Computed values

Crystal & Symmetry & Case & Method & Remark & Result \\
\hline
ZnCoIr₂ & - & (100) thin film, roughly 9 Å in thickness, outermost Co sites occupied by Ni & r2SCAN meta-GGA & doubtful & theoretical bandgap 0.00 eV \\
monoclinic Nb₃TaHf₃C₇ & Cm, #8 & neutral vacant C site (site 7 of 7), supercell size: 42 atoms, reference: pure elements & HSE06 hybrid DFT & doubtful: it includes the strain energy of another functional's geometry & E_form -0.16 eV \\
trirutile-type nickel tantalate (100) & - & 4.7 Å thin film & DFT (PBEsol) & - & magnetic moment per atom 0.22 μB per atom \\
hexagonal Al₃Cu₂Sc & P6/mmm, #191 & - & HSE06 hybrid DFT & - & bulk elastic modulus 105 GPa \\
rhombohedral Mo₇Nb & R3̄m, #166 & neutral Mo antisite on the Nb site, Mo-rich environment, 32 atoms per supercell & HSE06 hybrid DFT & doubtful: it includes the strain energy of another functional's geometry & E_form 0.06 eV \\
SrZnGa & Imm2 & (100) surface, 9.2 Å film & HISS & - & theoretical bandgap 0.00 eV \\
monoclinic Ni₅Co₃Ge₈ & Pm, #6 & Sb substitutional on Ge (site 2 of 8), sublattice concentration 1/16 & r2SCAN+SOC & - & ΔE_sub 0.39 eV \\
hexagonal SnTaSe₂ & P6₃/mmc, #194 & - & rev-vdW-DF2 & doubtful: it includes the strain energy of another functional's geometry & ΔH_f -0.64 eV per atom \\
monoclinic Al₆Ti (100) & C2/m, #12 & 14.2 Å thin film & HSE06 hybrid DFT & - & work function 3.85 eV \\
AgPdF₄ & - & (100) thin film, ~11 Å thick ({110} of the parent tetragonal lattice), outermost F replaced by Cl & DFT (PBEsol) & - & average nearest-neighbor distance 2.080 Å; geometric thickness (center to center of the outermost atoms) 10.50 Å; d_NN between a substituted site and the rest of the film 2.272 Å \\
tetragonal CoTa₄P & P4/mcc, #124 & - & r2SCAN+rVV10 & - & electronic DOS in a window of about ±0.4 eV centered on the Fermi energy 0.644 states/eV per atom \\
monoclinic MoTa₂Zr₂C₅ & C2/m, #12 & neutral vacant C site (next to 3 Mo and 3 Zr), supercell size: 30 atoms, reference: pure elements & DFT (PBEsol) & - & E_form -0.23 eV \\
orthorhombic MgHN & Ama2, #40 & P substitutional on N, sublattice concentration 1/16 & GW (G0W0 from r2SCAN) & - & theoretical widest DOS gap near the Fermi level E_F 4.164 eV; theoretical HOMO-LUMO energy gap ΔE_HL 4.164 eV \\
triclinic CuAsO₂ & P1̄, #2 & - & rVV10 & doubtful & hole eff. mass (directional harmonic avg.) 1.011 m0 \\
monoclinic AlCuAg (100) & P2₁/m, #11 & 8.2 Å thin film & MACE-MPA-0 (machine-learned potential) & - & E_surf 1.06 J m⁻² \\
HfNiGe & P63mc & (10-10) surface, 10.5 Å film & DFT (PBEsol) & - & electronic DOS in a window of about ±0.2 eV centered on the Fermi energy 0.637 states/eV per atom \\